Formula & Case & Method & Remark & Result \\
\hline
a regular Si-Si bond with added H near the interface of SiO2 on relaxed Si0.25Ge0.75(001) & 0.7 Å into the Si0.25Ge0.75 from interface 2 & HISS & one site in one model; not checked against measurements & dissociation energy for release of a free H atom, defect charge q = 0 in both initial and final states 1.24 eV; H BE w.r.t. isolated atom (Fermi level at Si0.25Ge0.75 VB maximum, positive = bound) 1.83 eV; binding energy relative to an isolated H atom with the Fermi level at midgap of Si0.25Ge0.75 (positive = bound) 1.27 eV \\
N replacing O, plus added H, near the interface of an amorphous SiO2 layer on amorphous InGaZnO4 & depth in a-InGaZnO4 = 1.1 Å, relative to interface 2 & HISS & one site in one model; includes a wider rearrangement of the stack; not checked against measurements & dissociation energy for release of a free H atom, defect charge q = +1 in both initial and final states 3.94 eV \\
B on Si's site with added H near the interface of Si4O5N2 on Si(001) & 1.1 Å into the Si from interface 1 & HISS & one site in one model; includes a wider rearrangement of the stack; not checked against measurements & dissociation energy for release of a free H atom, defect charge q = +1 in both initial and final states 0.44 eV \\
near-interface H-decorated Al_Si defect in the polar-face SiO2/4H-SiC stack & distance from interface 1 3.2 Å, within 4H-SiC, (0001) Si-face in contact with SiO2 & DFT-r2SCAN & one site in one model; not checked against measurements & H binding energy EB w.r.t. the free atom in the p-type limit (EF at the VBM of 4H-SiC, positive means bound) 2.74 eV; energy cost of removing the bound H as a free atom with EF at mid-gap of 4H-SiC 1.44 eV; BE w.r.t. free H atom (positive = bound, EF at 4H-SiC CB edge) 0.14 eV \\